{"compound": "(100)-oriented TaCs3O4 surface", "space_group": "I-42m", "system": "film 6.1 angstroms in thickness", "method": "PBEsol", "electron affinity (EA) [eV]": 0.92}
{"compound": "Zr2Hf3S5Se5", "space_group": "Cm", "system": "nanosheet, layer count 2", "method": "sX-LDA", "remark": "doubtful", "electron affinity (EA) [eV]": 5.39}
{"compound": "SnZrS2Se2", "space_group": "Pmn2_1", "system": "nanosheet, layer count 3", "method": "MS-B86bl", "electron affinity (EA) [eV]": 5.90}
{"compound": "(010)-oriented Al2Ge2O7 surface", "space_group": "P2_1/c", "system": "film 4.8 angstroms in thickness", "method": "LDA", "electron affinity (EA) [eV]": 4.87}
{"compound": "(11-20)-oriented Ga2In2BAs5 surface", "space_group": "R3m", "system": "film 6.0 angstroms in thickness", "method": "r2SCAN+D3(BJ)", "electron affinity (EA) [eV]": 4.39}
{"compound": "(100)-oriented GeSc2Te4 surface", "space_group": "I-4m2", "system": "film 8.7 angstroms in thickness", "method": "rSCAN", "electron affinity (EA) [eV]": 4.20}
{"compound": "Ta2MnF12", "space_group": "P-1", "system": "nanosheet, layer count 2", "method": "r2SCAN+rVV10", "electron affinity (EA) [eV]": 4.01}
{"compound": "MgCaP2Se6", "space_group": "R3", "system": "nanosheet, layer count 4", "method": "LDA", "electron affinity (EA) [eV]": 4.34}
{"compound": "(010)-oriented Hg3S2Se surface", "space_group": "Cc", "system": "film 12.7 angstroms in thickness", "method": "HSE06", "electron affinity (EA) [eV]": 4.83}
{"compound": "Ge3C2", "space_group": "Imm2", "system": "(110) surface, 11.4 Å film", "method": "LDA", "electron affinity (EA) [eV]": 4.58}
{"compound": "(11-20)-oriented AuCa2O2Br surface", "space_group": "R-3m", "system": "film 9.4 angstroms in thickness", "method": "r2SCAN+D4", "electron affinity (EA) [eV]": 1.74}
{"compound": "(010)-oriented SrSbO2Cl surface", "space_group": "P2_1/m", "system": "film 8.3 angstroms in thickness", "method": "SCAN+rVV10", "electron affinity (EA) [eV]": 2.20}